Simulation summary

Task: estimate the LAK on r2SCAN geometries result for an O atom (bonded to 2 In and 1 Zn; 3.65 Å from the defect) at an O vacancy (charge 0; the missing O was bonded to 1 In, 1 Ga and 1 Zn; nearest metals Zn at 1.7 Å, In at 1.7 Å, Ga at 2.8 Å, In at 3.1 Å and Ga at 3.3 Å) in a-InGaZnO4 at a low density of 5.24 g/cm³ (remark: such values missed their lab check; a learned potential made the glass; the sign means little, as η is near 1).
Answer: ¹⁷O C_Q 4.01 MHz